Computed values

Compound & Space group & Functional & Electronic density of states near the Fermi level (within about 0.4 eV) [states/eV per atom] \\
\hline
AgCuIn$_{4}$ & #67 & DFT-PBEsol & 0.351 \\